Calculated properties

CH3CH2I* on CH2CHCH2-precovered Ir(111), 2.9 CH2CHCH2 nm⁻², surface cell area 1.03 nm² / rev-vdW-DF2 / Bader net charge Q_ads: 0.21 e / work-function difference between the surface with and without the adsorbate: -0.26 eV / highest harmonic vibrational frequency of the adsorbate: 3034 cm⁻¹
CH2CCH(CH2)O on Rh(100) / rev-vdW-DF2 / Bader net charge Q_ads: -0.76 e / ΔΦ_ads at an area of 1.16 nm² per adsorbate: -0.54 eV / highest harmonic vibrational frequency of the adsorbate: 3021 cm⁻¹
SiI2CH3(ads) on the mixed Mo–Si termination of tetragonal MoSi2(110) / rev-vdW-DF2 / Bader net charge Q_ads: -0.41 e / ΔΦ_ads at an area of 1.25 nm² per adsorbate: -0.06 eV / highest harmonic vibrational frequency of the adsorbate: 3035 cm⁻¹
Cl/Mo3Si(110) (adatom, Si-terminated surface, preadsorbed Br at 7.4 nm⁻²), surface cell area 1.35 nm² / rev-vdW-DF2 / Bader net charge Q_ads: -0.71 e / work-function difference between the surface with and without the adsorbate: 0.02 eV / highest harmonic vibrational frequency of the adsorbate: 289 cm⁻¹
Al(CH3CH(CH2)CH3)Cp adsorbed on Al/Ru-terminated RuAl(110) / rev-vdW-DF2 (remark: an adsorbate's ring lies on the surface, and has nearly left its metal; some starts fell apart, so it may be short-lived) / Bader net charge Q_ads: 0.09 e / ΔΦ_ads at an area of 1.77 nm² per adsorbate: -0.42 eV / highest harmonic vibrational frequency of the adsorbate: 3082 cm⁻¹
CH3CH(CH2)CH3 adsorbed on the Al-terminated Al3Ta(110) surface precovered with 17.2 Al atoms/nm², surface cell area 1.4 nm² / rev-vdW-DF2 (remark: the surface itself rearranges) / Bader net charge Q_ads: -0.72 e / work-function difference between the surface with and without the adsorbate: 0.00 eV / highest harmonic vibrational frequency of the adsorbate: 3001 cm⁻¹
adsorbed H2O on Mo(321) (cyclopentadienyl precoverage 2.4 nm⁻²), surface cell area 1.67 nm² / rev-vdW-DF2 (remark: the layer has a lower arrangement that the search missed) / Bader net charge Q_ads: -0.10 e / work-function difference between the surface with and without the adsorbate: 0.02 eV / highest harmonic vibrational frequency of the adsorbate: 3527 cm⁻¹
Ni-terminated δ-Ni2Si(100) (axes b < a < c) precovered with 5.7 CO per nm² with adsorbed atomic O, surface cell area 1.05 nm² / rev-vdW-DF2 / Bader net charge Q_ads: -1.34 e / work-function difference between the surface with and without the adsorbate: 0.10 eV / highest harmonic vibrational frequency of the adsorbate: 723 cm⁻¹
CH3CH2I on Ru(0001) with 0.6 p-cymene nm⁻² preadsorbed, 1.59 nm² cell, cymene: p-cymene / rev-vdW-DF2 / Bader net charge Q_ads: 0.08 e / work-function difference between the surface with and without the adsorbate: -0.44 eV / highest harmonic vibrational frequency of the adsorbate: 3035 cm⁻¹
acetylacetone (enol) adsorbed on chlorinated α-Al2O3(0001), with 5.1 terminal Cl and 5.1 bridging OH per nm², coverage 0.73 × 10¹⁴ cm⁻², molecular state / r2SCAN+rVV10 / sum of the net atomic Bader charges over the adsorbate: 0.01 e / E_vac(after adsorption) − E_vac(before adsorption): -1.59 eV
SiH3 adsorbed on bare monoclinic HfO2(-111), coverage 0.76 per nm², intact / r2SCAN+rVV10 / sum of the net atomic Bader charges over the adsorbate: 0.79 e / E_vac(after adsorption) − E_vac(before adsorption): 0.13 eV / absolute value of the Hirshfeld magnetic moment on the adsorbate: 0.09 μB
PtO(MeCp) adsorbed on Pt(111) / rev-vdW-DF2 (remark: an adsorbate's ring lies on the surface, and has nearly left its metal) / Bader net charge Q_ads: -0.22 e / ΔΦ_ads at an area of 1.29 nm² per adsorbate: -1.07 eV / highest harmonic vibrational frequency of the adsorbate: 3052 cm⁻¹
HfI on the mixed hafnium/nitrogen-terminated HfN (100) surface / rev-vdW-DF2 / Bader net charge Q_ads: -0.08 e / ΔΦ_ads at an area of 1.03 nm² per adsorbate: 0.47 eV / highest harmonic vibrational frequency of the adsorbate: 160 cm⁻¹
adsorbed SiH2Cl2 on tetragonal WSi2(112) (Si termination, 18.5 W/nm² preadsorbed), surface cell area 1.24 nm² / rev-vdW-DF2 (remark: the surface itself rearranges; an adsorbed state may be short-lived; it may split as it lands; the layer is metastable) / Bader net charge Q_ads: -1.13 e / work-function difference between the surface with and without the adsorbate: -0.04 eV / highest harmonic vibrational frequency of the adsorbate: 1584 cm⁻¹
SiHCl on Co/Si-terminated CoSi(100) with 13.7 preadsorbed Si atoms per nm², surface cell area 1.17 nm² / rev-vdW-DF2 / Bader net charge Q_ads: -0.05 e / work-function difference between the surface with and without the adsorbate: 0.18 eV / highest harmonic vibrational frequency of the adsorbate: 2094 cm⁻¹